Q: What does TASK give for a three-N-backbonded Ga dangling bond plus NH₂ near the interface between SiO₂ and the polar faces of GaN (0.6 Å into the GaN from interface 1, the Ga face, (0001), of GaN against SiO2) (remark: one site in one model; shallow levels aren't counted; a lower structure may be missing; the passivant also bonds to other atoms; its depth differs with its charge)?
A: The stable charge state q for EF anywhere in the GaN band gap is 0.00 e.